First-principles data

crystal & system & functional & remark & total electron-impact ionization cross section at 10 eV [Å²] & total electron-impact ionization cross section at 12 eV [Å²] & total electron-impact ionization cross section at 15 eV [Å²] & total electron-impact ionization cross section at 20 eV [Å²] & total electron-impact ionization cross section at 30 eV [Å²] & total electron-impact ionization cross section at 50 eV [Å²] \\
\hline
gaseous MoOS2 & name: oxodisulfidomolybdenum & binary-encounter-Bethe (BEB) theory on G0W0 levels//ωB97X-D3(BJ) & not checked against measurements & 0.125 & 1.14 & 3.45 & 6.84 & 11.1 & 14.0 \\
gaseous Cu(acac)(CO) & name: (acetylacetonato)(carbonyl)copper & binary-encounter-Bethe (BEB) theory on G0W0 levels//ωB97X-D3(BJ) & not checked against measurements & 0.370 & 1.14 & 2.77 & 6.87 & 13.5 & 19.7 \\
gaseous BH2(NiPr2) & name: (diisopropylamino)borane & binary-encounter-Bethe (BEB) theory on G0W0 levels//ωB97X-D3(BJ) & not checked against measurements & 0.0715 & 0.417 & 2.39 & 7.50 & 15.0 & 21.1 \\